Crystal  Symmetry  System  Theory  Remark  Result
As7 Mn6 Ni16  Fm-3m, no. 225  -  DFT-r2SCAN  the magnetic order is undecided  net magnetic moment μ 0.89 μ_B/atom
La2Pt3Ge  R-3m  (10-14) surface  DFT-r2SCAN  -  E_surf 1.02 J/m2